First-principles data

compound & space group & system & method & result \\
\hline
YCoSi$_2$ & Cmcm & (100) surface, spin polarization neglected & r²SCAN & surface energy 1.77 J/m² \\
α-GaGeTe (0001)/tetragonal BaTiO$_3$ (100) junction & - & - & r2SCAN+rVV10 with HSE06 band edges & valence offset (film less substrate) 2.71 eV; conduction offset (film less substrate) 0.234 eV \\
MnPdGe & P$\bar{6}$2m & - & r²SCAN & density 8.42 g/cm³; energy above competing phases -23 meV/atom; cohesive energy 4.14 eV/atom; states at Fermi level 0.41 per eV per atom \\
fluorite CaF$_2$ (110) deposited on cubic Cu$_3$TaSe$_4$ (110) & - & - & r2SCAN+rVV10 & work of separation 0.612 J/m²; shortest distance across 1.90 Å; interface dipole -0.712 eV \\